Calculated properties

Compound  Case  Theory  Remark  ¹¹⁵In NQCC (C_Q) [MHz]  Electric field gradient asymmetry parameter
a-InZnO (In:Zn = 2:1)  In atom (bonded to 6 O at 2.07 to 2.29 Å), defect-free quenched configuration #8  r2SCAN  such values missed their lab check, which had only other elements; a learned potential made the glass  144  0.48